Task: estimate the DFT (r2SCAN) result for Sc3Au4Al7 (space group C2/m).
Answer: elastic stiffness C11 190 GPa, elastic stiffness C12 73.3 GPa, elastic stiffness C13 67.8 GPa, elastic stiffness C22 203 GPa, elastic stiffness C23 95.7 GPa and elastic stiffness C33 166 GPa

Q: What does DFT (r2SCAN) give for Hf$_2$FeP$_2$ (space group #194)?
A: The nearest-neighbour bond length d(Fe–P) is 2.24 Å and the nearest-neighbour bond length d(Hf–P) is 2.63 Å.